When the band of the Hf-N stretch of N bonded to two C and Hf (mixed with the skeletal bend at N bonded to two C and Hf; one mode per cell) at the reacting site after the step O-H* + O-Hf(C5H5)(NMe2)2* → (O)2Hf(C5H5)(NMe2)* + HNMe2 (earlier: HfCp(NMe2)3 binds at O-H and loses NMe2 as HNMe2) on a-SiO2 (4.1 OH/nm²) (1.5 nm² per periodic cell) is calculated with DFT (PBEsol) (remark: not checked against measurements; one small patch, and a learned potential made the glass; the product may have lower forms; less sure, as it couples to atoms that were held; rough, from few k-points), the absolute IR intensity A per cell (E ∥ surface, both directions summed) is 120 km/mol.
We ran r2SCAN+rVV10 on the band of the Ge-Si stretch of SiH3 bonded to Ge (2 modes per cell) at the reacting site after the step Si2H6(g) → SiH3* + SiH3* (at two bonded surface atoms (bare Ge and bare Ge)) on otherwise hydrogen-terminated Si(110) surface (1.3 nm² per periodic cell) (remark: not checked against measurements; this method's intensities are noisy on Si and Ge, and weak ones by twofold or more; the product may have lower forms) and found that its infrared intensity I⊥ (per cell, field perpendicular to the surface plane) is 0.0 km/mol.